First-principles data

Crystal, Symmetry, Case, Theory, Result
trigonal Al2As3Ga2Sb, P3m1, "neutral Sb antisite on the As site (next to 1 Al and 3 Ga), 32-atom supercell", M06-SX, theoretical largest E_g near the Fermi energy 0.907 eV; theoretical electronic gap between occupied and empty levels 0.907 eV
rhombohedral Ca2Cl2S, R-3m, "Se incorporated on the S sublattice, 1-in-7 replacement", evGW0@r2SCAN, theoretical largest E_g near the Fermi energy 6.593 eV; theoretical electronic gap between occupied and empty levels 6.593 eV
4Hb-tantalum(IV) sulfide, -, "Br incorporated on the S sublattice (site 1 of 2), 1-in-24 replacement", HSE06+D3(BJ), density of states within about 0.4 eV of the Fermi energy 0.428 states/eV per atom
monoclinic intermetallic NiAuSn3 (100) surface, P21/c, thickness t = 13.1 Å, r2SCAN, mean distance to the closest neighbouring atom 2.641 Å; distance between the top and bottom atomic planes of the slab 11.50 Å; minimum nearest-neighbour distance 2.535 Å